First-principles data

PBEsol predicts that a freestanding sheet of NiO (using the SnO cell parameters) (remark: doubtful) has a magnetic moment of 0.34 μB per atom.

BEEF-vdW gives TaV₃B₄ (P1̄) (remark: doubtful: it includes the strain energy of another functional's geometry) a relative energy vs. Cm ordering of 2.088 meV/atom.

MS-PBEl predicts that Pb₃Zn₂S₅ (I4̄m2) has a directionally averaged hole effective mass (harmonic mean) of 0.738 mₑ.

TM gives BeCdGeO4 (I-4) a ΔHf of -1.89 eV per atom.

PBEsol predicts that ScTi3N4 (P63/mmc) (on the lattice of YTi3N4) has a density of states within about 0.4 eV of the Fermi energy of 0.394 states/eV per atom, an isotropic shear modulus μ (Hill approximation) of 154.6 GPa, a Young's modulus E in the Hill approximation of 372.6 GPa, an elastic constant C11 of 427.9 GPa, an elastic constant C12 of 104.4 GPa and an elastic constant C13 of 97.57 GPa.

vdW-DF3-opt2 predicts that SnAl2C (R-3m) (on the lattice of GaAl2C) has a density of states within about 0.2 eV of the Fermi energy of 0.209 states/eV per atom and an average Fermi velocity of 11.16 10⁵ m/s.

PBEsol predicts that Mo₂C (P3̄1m) has an atomic volume of 12.2 Å3/atom.

r2SCAN predicts that Cd₂Hg₃ZnS₆ (Cm) (under 2 GPa) has a lattice parameter a of 15.11 Å, a b-axis lattice constant of 4.060 Å, a c of 9.737 Å, a calculated density of 6.255 g cm⁻³, an average nearest-neighbor distance ⟨dNN⟩ of 2.459 Å and a minimum first-shell distance around Cd of 2.518 Å.

PBEsol gives In₂NBi (P4/nmm) (using the La₂NBi cell parameters) a calculated E_gap of 0.00 eV.

r2SCAN predicts that Ba₂Cu₃Se₂Te₂ (I4/mmm) has a calculated density of 5.934 g cm⁻³, an average nearest-neighbor distance ⟨dNN⟩ of 2.761 Å, a lattice parameter a of 5.013 Å, a c of 19.56 Å and an average Cu-site bond length (4 nearest neighbors) of 2.610 Å.

PBEsol gives GaAl3N4 (P-43m) (remark: without LO-TO splitting) an ω_max(Γ) of 703 cm^-1.

PBEsol predicts that PbCoC2O6 (R-3m) has a calculated E_gap of 0.00 eV.

r2SCAN predicts that In3N2As (I4/mmm) has a density of states within about 0.2 eV of the Fermi energy of 0.245 states/eV per atom.

r2SCAN+D3(BJ) gives Zr₂I₄BrCl (Pm) a ΔHf of -1.57 eV per atom.

BEEF-vdW predicts that V6AlGa (Amm2) has a density of states within about 0.2 eV of the Fermi energy of 0.763 states/eV per atom.

HSE06 predicts that Mg₂Sc₆O (Fm3̄m) (under 4.5 GPa) has a calculated E_gap of 0.00 eV.